Computed values

* rhombohedral cesium tribromide [R$\bar{3}$m], (11$\bar{2}$0) slab, film 16.0 angstroms in thickness: WC ionization energy 6.19 eV
* Pb$_2$RuBiO$_6$, (001) film, thickness ≈ 8 Å, indices referred to the ordered cell, Sn substituted for the outermost Pb: HISS largest spin moment on one atom 1.601 μB
* monoclinic Ni$_2$Co$_3$RuSi$_4$ [P2/m]: DFT (PBEsol) density of states within about 0.4 eV of the Fermi level 0.674 states/eV per atom
* monoclinic ordered Ba$_{0.75}$Sr$_{0.25}$ [C2/m], (100) slab, film 6.1 angstroms in thickness: r2SCAN+D3(BJ)+SOC electron affinity 2.22 eV
* hexagonal V$_4$AuAsN$_2$ [P$\bar{6}$m2]: DFT (PBEsol) lowest optical phonon at the zone centre (negative if imaginary) 74.76 cm⁻¹
* double perovskite Ca$_2$NiWO$_6$, Pt replacing Ni (Pt$_\text{Ni}$), 1/4 substitution: r2SCAN meta-GGA net spin moment of the cell 6 μB, largest spin moment on one atom 1.681 μB
* monoclinic Ca$_2$Au$_2$Al [C2/c], (100) slab, film 4.9 angstroms in thickness: DFT (PBEsol) (remark: doubtful) density of states within about 0.2 eV of the Fermi level 0.647 states/eV per atom
* TiO [Pm], S substituting for O (site 1 of 9), 1 in 18: DFT (PBEsol) density of states within about 0.4 eV of the Fermi level 0.364 states/eV per atom
* Ti$_2$GaN, (11-20) film, thickness ≈ 9 Å, indices referred to the ordered cell, Hf substituted for the outermost Ti: r2SCAN meta-GGA net magnetic moment 0.07 μB/atom
* orthorhombic NbW$_3$Mo$_2$ [Imma]: HISS theoretical band gap 0.00 eV
* TaNb2, (001) film, about 10 Å thick: HSE06 hybrid DFT work function 3.68 eV
* Mg$_2$YAg, (110) film, about 7 Å thick, with indium in place of the outermost magnesium: optPBE-vdW work function 3.95 eV
* rhombohedral Y$_2$Pt$_6$P [R$\bar{3}$m], (0001) slab, film 17.0 angstroms in thickness: r2SCAN meta-GGA surface energy 1.05 J/m2
* tetragonal Zr$_8$Si [I4/mmm]: MACE-MPA-0 (machine-learned potential) (remark: doubtful: it relaxed to a cell whose proportions differ from the given one's by over 8%) bulk modulus 95 GPa
* tetragonal CsTl$_2$NbTe$_4$ [I$\bar{4}$2m], (100) slab, film 12.3 angstroms in thickness: DFT (PBEsol) electron affinity 4.03 eV
* ScSe2 [P-1], sheet, 2 layers: vdW-DF3-opt2 electron affinity 4.82 eV
* orthorhombic NbAu$_2$ [Cmcm], Pt replacing Au (Pt$_\text{Au}$), 1/24 substitution: OFR2 density of states within about 0.4 eV of the Fermi level 0.595 states/eV per atom
* orthorhombic Ag$_2$SnTe$_3$ [Fdd2], (010) slab, film 20.3 angstroms in thickness: DFT (PBEsol) ionization energy 4.85 eV
* Ta2AuAl [P4mm], (110) surface, 4.0 Å film: DFT (PBEsol) density of states within about 0.2 eV of the Fermi level 0.905 states/eV per atom
* trigonal Sc$_2$Ir$_3$Zn [P$\bar{3}$m1], (10$\bar{1}$0) slab, film 11.5 angstroms in thickness: DFT (PBEsol) density of states within about 0.2 eV of the Fermi level 0.503 states/eV per atom
* tetragonal ordered Sc$_3$In$_{0.25}$Al$_{0.75}$ [P4/mmm], Cd replacing Al (Cd$_\text{Al}$) (site 2 of 2), 1/6 substitution: DFT (PBEsol) density of states within about 0.4 eV of the Fermi level 1.327 states/eV per atom
* tetragonal TiRh$_2$Al [I4/mmm]: r2SCAN meta-GGA volume 14.0 Å³/atom
* ScZr2Rh4Zn [R-3m], (11-20) surface, 9.0 Å film: DFT (PBEsol) density of states within about 0.2 eV of the Fermi level 0.563 states/eV per atom
* hexagonal Pd$_3$Cu [P6$_3$/mmc], (0001) slab, film 8.9 angstroms in thickness: DFT (PBEsol) density of states within about 0.2 eV of the Fermi level 1.249 states/eV per atom